Calculated properties

Calculations on an O atom (bonded to 2 Ga and 1 Zn; 3.56 Å from the defect) at interstitial H (charge -1; as H on metal; nearest metals Zn at 1.7 Å, In at 1.9 Å, Zn at 2.6 Å, Ga at 2.8 Å and Ga at 3.0 Å) in amorphous InGaZnO4 (cooled at 270 K/ps) with r2SCAN (remark: not checked against measurements; a learned potential made the glass; usually not the lowest form at this charge; without the cell's charged background, about 0.2 eV higher per unit of positive charge; with the core hole its sign may differ) yield an O 1s binding energy shift without final-state effects, relative to the O average in the defect-free film of 0.18 eV and an initial-state O 1s core-level binding energy shift relative to the same atom in the defect-free structure of -0.08 eV.